First-principles data

r²SCAN+SOC gives MnCu2Al Heusler alloy a density of states within about 0.2 eV of the Fermi energy of 0.312 states/eV per atom, a maximum atom-resolved spin moment of 3.819 μB and a maximum absolute local orbital moment of 0.004 μB. In experiments on it, the ordered moment is 4 μB (Heusler, for Mn).
HSE06 gives VTiWSi6 (P2) a density of states within about 0.2 eV of the Fermi energy of 0.290 states/eV per atom.
r2SCAN gives HfAgGa (P-6m2) (on the lattice of HfPdGa) a density of states within about 0.2 eV of the Fermi energy of 0.483 states/eV per atom and an average band velocity magnitude at E_F of 5.030 10⁵ m/s.
r2SCAN predicts that monoclinic CaFe3ZnAl (No. 10) has a density of states within about 0.2 eV of the Fermi energy of 0.643 states/eV per atom, a spin polarisation near the Fermi level of -28.82 % and a maximum atom-resolved spin moment of 2.810 μB.
HSE06 predicts that tetragonal Au2AgIn2Sn (No. 115) (ε_biax = -0.75% in the (001) plane) has a density of states within about 0.2 eV of the Fermi energy of 0.273 states/eV per atom and an average in-plane stress (tensile positive) of -0.599 GPa.
LDA gives awaruite (Ni3Fe) (-3% uniaxial deformation along [110], cell otherwise fixed) a density of states within about 0.2 eV of the Fermi energy of 0.845 states/eV per atom, an average band velocity magnitude at E_F of 2.601 10⁵ m/s, a spin polarisation near the Fermi level of -63.10 %, a maximum atom-resolved spin moment of 2.673 μB, a strain-induced change in total energy of 13.87 meV per atom and a uniaxial stress (tension positive) of -14.92 GPa. In experiments on unstrained Fe0.25Ni0.75 (Pm-3m), the ordered moment is 3.1 μB (single crystal, for Fe, 300 K, atomically ordered, neutron scattering).
LDA predicts that orthorhombic MoNi3 (No. 59) has a density of states within about 0.2 eV of the Fermi energy of 0.770 states/eV per atom.
HSE06 predicts that rhombohedral YNi2In (No. 166) has a density of states within about 0.2 eV of the Fermi energy of 0.473 states/eV per atom, an average band velocity magnitude at E_F of 6.221 10⁵ m/s, a G_H of 38.64 GPa, a modulus of elasticity (Hill average) of 99.89 GPa, a c11 of 174.2 GPa and a c12 of 86.28 GPa.